Simulation summary

[B2GP-PLYP-D3(BJ)//ωB97X-D3(BJ)] dissociative electron capture by gaseous (CF3)2CHOH to form the CF3CHCF3⁻ anion and neutral OH, parent molecule: hexafluoroisopropanol (remark: not checked against measurements): 0 K thermochemical limit for the reaction = 1.41 eV
[CCSD(T)//ωB97X-D3(BJ)] gas-phase dissociative ionization e⁻ + TiCl(NMe2) → TiCl⁺ + NMe2 + 2 e⁻ (remark: not checked against measurements): 0 K thermochemical limit for the reaction = 10.83 eV
[B2GP-PLYP-D3(BJ)//ωB97X-D3(BJ)] gas-phase ion-pair formation e⁻ + InCpCl2 → InCpCl⁺ (rearranged) + Cl⁻ + e⁻ (remark: not checked against measurements): 0 K thermochemical limit for the reaction = 6.80 eV
[r²SCAN-D4//ωB97X-D3(BJ)] the gas-phase ion-pair formation e⁻ + MoO2(NMe2)2 → MoO2(NMe2)⁻ + NMe2⁺ + e⁻ (remark: not checked against measurements; a ground state's spin is unsure; the ion is taken intact, though it has a lower isomer): 0 K thermochemical limit for the reaction = 10.56 eV